DFT results

We ran r2SCAN molecular dynamics on the recoil ejection of SiCl from the surface of Si<sub>0.5</sub>Ge<sub>0.5</sub>(100)-(2 × 1) with singly H-capped dimer atoms and 4.9 × 10¹⁴ cm⁻² of H replaced by Cl (7.965 eV center-of-mass recoil of SiCl along the outward normal, with its Si atom 2.03 Å below the highest atom and 3 Si-Ge bonds to the substrate, cell area 1.22 nm², T = 0 K, one trajectory) and found that its kinetic energy of the SiCl along the normal (at 120.3 fs) is 1.12 eV, its kinetic energy of the SiCl along the normal (at 148.9 fs) is 0.87 eV and its kinetic energy of the SiCl along the normal (at 181.9 fs) is 0.69 eV.